First-principles data

DFT-LDA gives the (001) face of monoclinic Y$_{2}$ZnSn [P2$_{1}$/m] (slab thickness = 7.9 Å) a DOS near E$_{F}$ (about ±0.2 eV) of 1.313 states/eV per atom. PBEsol+D3(BJ) predicts that the (10$\bar{1}$0) face of trigonal CaZnO$_{2}$ [P3$_{1}$21] (slab thickness = 15.7 Å) (remark: doubtful: it includes the strain energy of another functional's geometry) has a surface energy per unit area of 1.45 J m-2. BLYP predicts that the (11$\bar{2}$0) face of rhombohedral LaYS$_{2}$ [R$\bar{3}$m] (slab thickness = 3.9 Å) (remark: doubtful: it includes the strain energy of another functional's geometry) has a surface energy per unit area of 0.86 J m-2. GGA-PBEsol gives a neutral C interstitial in Na [Im-3m] (32-atom cell) (remark: doubtful) a DOS near E$_{F}$ (about ±0.4 eV) of 0.521 states/eV per atom. r²SCAN predicts that a (100) film of CaZn2GaSi (about 8 Å thick (on the ordered crystal's own axes)) (remark: doubtful) has a DOS near E$_{F}$ (about ±0.2 eV) of 0.265 states/eV per atom. DFT-LDA gives hexagonal Mo$_{4}$Co$_{3}$ [P6/mmm] a ΔH$_{f}$ of -0.03 eV atom⁻¹. GGA-PBEsol predicts that a (110) film of Sc3Pd2Zn (about 9 Å thick, with Cu for the outermost Pd) has an average nearest-neighbour interatomic distance of 2.691 Å, a thickness t measured between outermost atomic centres of 7.047 Å and a substituent–host NN distance in the slab of 2.641 Å. GGA-PBEsol predicts that a neutral S vacancy (site 4 of 4) in WMo2VS8 [P-6m2] (36-atom cell) has a DOS near E$_{F}$ (about ±0.4 eV) of 0.178 states/eV per atom, a spin polarisation in the vicinity of the Fermi level of 8.42 %, a M$_{tot}$ per cell of 1.288 μ_B and a largest atomic spin magnetic moment of 0.450 μ_B. SG4 predicts that monoclinic La$_{3}$Cu$_{4}$Zn$_{7}$ [C2/m] has a DOS near E$_{F}$ (about ±0.4 eV) of 0.564 states/eV per atom. HSEsol gives monoclinic BaCaZn [C2/m] a DOS near E$_{F}$ (about ±0.2 eV) of 0.936 states/eV per atom. r²SCAN gives the (10$\bar{1}$0) face of hexagonal CrRhAs [P$\bar{6}$2m] (slab thickness = 11.1 Å) (remark: not the ground state) a DOS near E$_{F}$ (about ±0.2 eV) of 0.529 states/eV per atom, a spin polarisation in the vicinity of the Fermi level of 32.45 % and a largest atomic spin magnetic moment of 3.699 μ_B. rVV10 gives a neutral Vac$_\text{I}$ center in trigonal ZrVI$_{6}$ [P$\bar{3}$1m] (24-atom supercell, elemental reference states) (remark: not the ground state) an E$_{f}$ of 2.56 eV. r²SCAN+rVV10 gives a Sb$_\text{Sn}$ center in tetragonal SnGe$_{5}$Si$_{2}$ [I$\bar{4}$] (sublattice concentration 1/5) a theoretical largest eigenvalue gap in the neighborhood of the Fermi level of 0.491 eV and a theoretical occupied-unoccupied gap of 0.000 eV. GGA-PBEsol predicts that the (010) face of monoclinic Mo$_{2}$SiGe$_{3}$ [Cm] (slab thickness = 4.9 Å) has a DOS near E$_{F}$ (about ±0.2 eV) of 0.544 states/eV per atom. GGA-PBEsol predicts that tetragonal LaZn$_{2}$GaGe [P4/nmm] has a DOS near E$_{F}$ (about ±0.4 eV) of 0.257 states/eV per atom. r²SCAN predicts that a Ge$_\text{Ga}$ center in a sheet of GaAlSe$_{3}$ (sublattice concentration 1/6) has a M$_{tot}$ per cell of 1 μ_B and a largest atomic spin magnetic moment of 0.210 μ_B.